Calculated properties

HSE06 run on Mg₃₁Zn₈GeO₄₀ (P4/m, #83) finished: calculated band gap = 2.9 eV
HSE06 run on Pb4Zr3TiO12 (Pm) finished: calculated band gap = 3.9 eV
HSE06 run on Sr2SmNbO6 (P21/c) (remark: 4f levels left out) finished: calculated band gap = 4.8 eV
HSE06 run on FeCoBe2 (I4/mmm) finished: calculated band gap = 0.0 eV
HSE06 run on Lu₂Mn₂O₇ (Fd3̄m, #227) finished: calculated band gap = 2.8 eV
r²SCAN run on CrFe₃Co₄ (R3̄m, #166) finished: calculated band gap = 0.0 eV
HSE06 run on BaLa2In2O7 (P42/mnm) finished: calculated band gap = 4.1 eV
HSE06 run on Na₂₃AgSi₁₂O₃₆ (P1, #1) finished: calculated band gap = 4.8 eV